Ba2MnNbO6 (space group Fm-3m) | TM (remark: not the ground state) | total magnetic moment per atom 0.4 Bohr magnetons per atom
TaMnIr6 (space group P4/mmm), spins up-up-down | r²SCAN | total magnetic moment per atom 0.1 Bohr magnetons per atom
Mn4Fe2GaGe (space group Pmmm) | vdW-DF-cx | total magnetic moment per atom 1.4 Bohr magnetons per atom
Fe5PtPd4 (space group Cmmm) | SCAN+rVV10 | total magnetic moment per atom 1.7 Bohr magnetons per atom
FeRh4AgGa2 (space group P4/mmm) | r²SCAN | total magnetic moment per atom 0.6 Bohr magnetons per atom
Mn2ZnAu3 (space group Cmmm) | r²SCAN | total magnetic moment per atom 0.0 Bohr magnetons per atom
MnPt2Al (space group Cmmm), +3% biaxial strain in the (010) plane | LDA (VWN) (remark: not the ground state) | total magnetic moment per atom 1.0 Bohr magnetons per atom
Al5MoRh4 (space group P4/mmm), on the lattice of Ti5MoRh4 | LDA | total magnetic moment per atom 0.0 Bohr magnetons per atom